First-principles data

Hf3AlN(001) grown on LaTe(100)
functional: r²SCAN+rVV10
ideal work of separation (W_sep): 1.42 J m-2
closest atomic contact across the interface: 2.67 Å
contact potential difference Φ(Hf3AlN) − Φ(LaTe): 0.920 eV

Fm-3m TiN(100) on Fm-3m ScN(100)
functional: r²SCAN+rVV10 with HSE06 band edges
remark: this method failed a lab check: a barrier's change between two metals on one substrate
n-SBH: -0.184 eV
p-SBH: 1.11 eV

rhombohedral GeTe(11-20) grown on CuGaSe2(101)
functional: r²SCAN+rVV10
ideal work of separation (W_sep): 0.557 J m-2
closest atomic contact across the interface: 2.37 Å
interface dipole potential step ΔV: -0.0190 eV

R-3 TiNb3O6(10-11) on F-43m AlSb(110)
functional: r²SCAN+rVV10
ideal work of separation (W_sep): 1.29 J m-2
closest atomic contact across the interface: 1.79 Å
interface dipole potential step ΔV: -0.823 eV

Li(110) grown on TaS2(0001), fit 2
functional: r²SCAN+rVV10
ideal work of separation (W_sep): 2.50 J m-2
closest atomic contact across the interface: 2.26 Å
contact potential difference Φ(Li) − Φ(TaS2): -2.88 eV

Pt(111) grown on hexagonal MoTe2(0001)
functional: r²SCAN+rVV10
closest atomic contact across the interface: 2.59 Å
interface dipole potential step ΔV: 1.28 eV

Zr3Ga5 (space group Cmcm, #63)
functional: r2SCAN meta-GGA
work of adhesion W_ad on Cu(001) (r2SCAN): 2.43 J m-2
interface energy γ_int with the (001) face of copper from r²SCAN: 0.86 J m-2
W_ad/W_coh with Cu(001) (r2SCAN): 0.697

Sc5GaTe4 (space group R-3m, #166)
functional: r²SCAN+rVV10
volume: 24.5 Å³ per atom